Simulation summary

When tetragonal (P42/nmc) HfO2 with Ti on 3.12% of the cation sites (stress-free, one quasi-random Hf31TiO64 cell) is calculated with r2SCAN+rVV10 (remark: this method missed its lab check; functionals disagree widely), the mean static relative permittivity at constant strain is 74.5, the lowest principal clamped static permittivity ε^S is 17.2, the ε_2^S (static, ε_1^S ≤ ε_2^S ≤ ε_3^S, principal values) is 101.5 and the ε_max^S (static, largest principal value) is 104.8. We ran optB88-vdW//r2SCAN+rVV10 on MoCl5 adsorbed on a full inhibitor layer of 1,3-dimethylimidazol-2-ylidene (bound by IMe → C5H7N2* + ½ H2; 3.4 per nm²) on clean TiN(100) (1.78 nm² periodic slab model) (remark: not checked against measurements) and found that its adsorption energy of the intact molecule, negative when bound is -4.16 eV. We ran r2SCAN on Li3Tl [Fm-3m] (r2SCAN-relaxed structure) and found that its Fermi velocity averaged over the Fermi surface is 9.56 ×10⁵ m/s. We ran B2GP-PLYP-D3(BJ)//ωB97X-D3(BJ) on the reaction SiH2(AsH3)(g) → SiH2(g) + AsH3(g) (remark: not checked against measurements) and found that its D_0 is 0.82 eV. When the B step edge (close-packed, triangular microfacet) on the (111) face of Cu [Fm-3m] (non-reconstructed (553) vicinal slab, 1 ML step height, 9.5 Å terrace width) is calculated with r2SCAN+rVV10 on rescaled PBEsol geometries (remark: this method missed its lab check), the energy to form one repeat length of step edge is 312 meV and the E_step per unit length is 123.7 meV/Å. When the reaction O-H* + HfCp2Me2 → O-Hf(C5H5)2Me* + CH4 (HfCp2Me2 = bis(cyclopentadienyl)dimethylhafnium) on OH-terminated amorphous TiO2 (4.1 OH nm⁻²) (in-plane cell area 1.46 nm², pressure of the gas 10 Pa) is calculated with transition-state theory on ωB97M-V//r2SCAN+rVV10 (remark: r2SCAN+rVV10 missed its lab check on sticking probabilities; one patch of a glass that a learned potential made), the log10 of the site-normalised net rate (s⁻¹) at 150 °C, parallel reactions not considered is 4.1, the log10 of the site-normalised net rate (s⁻¹) at 250 °C, parallel reactions not considered is 3.9, the log10 of the site-normalised net rate (s⁻¹) at 350 °C, parallel reactions not considered is 3.2 and the log10 of the site-normalised net rate (s⁻¹) at 450 °C, parallel reactions not considered is 2.5. We ran HSE06 on P_F in rhombohedral FOY and found that its r_min(P–O), charge state q = 0 is 1.80 angstrom, its magnitude of the P displacement from its lattice site for defect charge 0 is 0.81 angstrom, its r_min(P–Y), charge state q = -1 is 2.55 angstrom, its magnitude of the P displacement from its lattice site for defect charge -1 is 0.13 angstrom, its r_min(P–Y), charge state q = -2 is 2.49 angstrom and its magnitude of the P displacement from its lattice site for defect charge -2 is 0.12 angstrom. When the etch step (*N)3SiF + HF(g) + H2O(g) → (*N)2SiF2 + *NH + H2O(g) (HF breaking the Si-N back bond, with H2O as the proton's relay) on amorphous Si3N4 with 4.3 NH2 and 4.3 NH per nm² (at the Si that starts bonded to F at 1.61, N at 1.74, N at 1.74 and N at 1.75 Å, whose 1.74 Å bond breaks, 1.16 nm² cell) is calculated with HSE06-D3(BJ)//r2SCAN+rVV10 (remark: not checked against measurements; its edge-sharing tetrahedra may be unusually reactive; one patch of a glass that a learned potential made; one site of one small amorphous model; the surface is metastable, as it has a lower form), the E_rxn (non-interacting products minus non-interacting reactants) is -1.06 eV, the E(adsorbed products) − E(separated reactants) is -1.71 eV and the desorption energy of the gas-phase product is 0.65 eV. We ran HSE06 on the C_O–C_O center in ferroelectric orthorhombic HfO2 (lowest formation energy configuration for each q) (remark: the supercell may bias an open shell's anisotropy; not checked against measurements) and found that its change in defect formation energy at -1.5% volumetric strain under hydrostatic deformation, charge state +1, Fermi level at the VBM is 153 meV, its change in defect formation energy at +1.5% volumetric strain under hydrostatic deformation, charge state +1, Fermi level at the VBM is -159 meV, its formation energy at -2% (001) biaxial strain relative to the unstrained crystal, charge state +1, Fermi level at the valence band maximum is 670 meV, its formation energy at +2% (001) biaxial strain relative to the unstrained crystal, charge state +1, Fermi level at the valence band maximum is -682 meV, its strain-induced shift in formation energy for charge state q = +1 with E_F at the valence band maximum, uniaxial stress along [100], ε = -1% is 132 meV and its strain-induced shift in formation energy for charge state q = +1 with E_F at the valence band maximum, uniaxial stress along [100], ε = +1% is -138 meV. We ran scalar-relativistic PBE0 on an isolated system of one neutral hydrogen atom and one neutral fluorine atom (pair energy minus the sum of the isolated-atom energies, lowest state found) (remark: not checked against measurements) and found that its interatomic potential at 0.25 Å is 150.3 eV, its interatomic potential at 0.3 Å is 95.16 eV, its interatomic potential at 0.35 Å is 60.37 eV, its interatomic potential at 0.4 Å is 37.82 eV, its interatomic potential at 0.45 Å is 22.91 eV and its interatomic potential at 0.5 Å is 12.93 eV. When an isolated system of one neutral fluorine atom and one neutral vanadium atom (lowest electronic state found, interaction energy divided by the bare nuclear Coulomb repulsion) is calculated with scalar-relativistic r2SCAN (remark: not checked against measurements; r2SCAN's free V atom has a configuration that isn't the lowest in CCSD(T)), the screening function Φ(R = 1.3 Å) is 0.000411, the screening function Φ(R = 1.4 Å) is -0.00112 and the screening function Φ(R = 1.5 Å) is -0.00216. We ran HSE06 on r2SCAN geometries on an O atom (bonded to 2 Ga and 1 Zn; 3.90 Å from the defect) at interstitial H (charge +1; as a hydroxyl; nearest metals Zn at 2.4 Å, Zn at 2.4 Å, Zn at 2.5 Å, Ga at 2.6 Å and Ga at 2.7 Å) in amorphous Ga-Zn oxide (Ga:Zn = 1:1) (remark: such values missed their lab check; a learned potential made the glass; includes a lasting rearrangement of the glass) and found that its ¹⁷O quadrupolar coupling constant C_Q is 5.62 MHz.